DFT results

Crystal & Symmetry & Functional & Mean atomic volume [Å^3/atom] \\
\hline
DyMn$_{4}$Ge$_{8}$ (dysprosium manganese germanide) & I4/mmm & GGA-PBE & 15.9 \\